At the transition-state theory on HSE06-D3(BJ)//r2SCAN+rVV10 level, the reaction O-H* + ZrCp(NMe2)3 → O-Zr(C5H5)(NMe2)2* + HNMe2 (ZrCp(NMe2)3 = (cyclopentadienyl)tris(dimethylamido)zirconium) at a full inhibitor layer of butanethiol (bound by BuSH + OH* → C4H9S* + H2O; 3.3 per nm²) on amorphous HfO2 with 6.7 OH per nm² (1.19 nm² cell, gas at 10 Pa) (remark: not checked against measurements; a surface atom is drawn up, over an unknown barrier; from a constrained structure, not a true saddle; one patch of a glass that a learned potential made; with estimated vibrations) shows a log10 of the rate constant of the reaction from the adsorbed state in s⁻¹ (250 °C) of -6.4.

At the transition-state theory on rev-vdW-DF2//r2SCAN+rVV10 level, the reaction [C8H18O3P]* + Ru(tmm)(CO)3 → [C8H18O3P]Ru(tmm)(CO)2* + CO (Ru(tmm)(CO)3 = tricarbonyl(trimethylenemethane)ruthenium) at a full inhibitor layer of octylphosphonic acid (bound by OctPO3H2 → PC8H18O3* + ½ H2; 5.0 per nm²), less one molecule per cell, on bare TiN(100) (1.78 nm² cell, gas at 10 Pa) (remark: not checked against measurements; from a constrained structure, not a true saddle; its electronic state is in doubt; with estimated vibrations) shows a log10 of the rate constant of the reaction from the adsorbed state in s⁻¹ (250 °C) of -27.3.

According to transition-state theory on optB88-vdW//r2SCAN+rVV10, the reaction Ru(EtCp)2 → Ru(EtCp)* + EtCp* (Ru(EtCp)2 = bis(ethylcyclopentadienyl)ruthenium) at a full inhibitor layer of 1,2,4-triazole (bound by triazole → C2H2N3* + ½ H2; 5.4 per nm²) on bare Cu(111) surface (A = 1.48 nm², P = 10 Pa) (remark: not checked against measurements; a lower path may exist; from a constrained structure, not a true saddle; the inhibitors move aside, over an unknown barrier; with estimated vibrations) has a log10 of the rate constant of the reaction from the adsorbed state in s⁻¹ (250 °C) of -42.3.

At the transition-state theory on rev-vdW-DF2//r2SCAN+rVV10 level, the reaction O-H* + Ru(EtCp)2 → O-Ru(EtCp)* + EtCpH (Ru(EtCp)2 = bis(ethylcyclopentadienyl)ruthenium) at a full inhibitor layer of butanethiol (bound by BuSH + OH* → C4H9S* + H2O; 5.8 per nm²), less one molecule per cell, on hydroxylated (0001) surface of hexagonal La₂O₃ with 10.0 OH groups per nm² (A = 1.20 nm², P = 10 Pa) (remark: not checked against measurements; from a constrained structure, not a true saddle; the slab has a lower form; the surface has many forms, and lower ones may exist; with estimated vibrations) shows a log10 of the rate constant of the reaction from the adsorbed state in s⁻¹ (250 °C) of -55.3.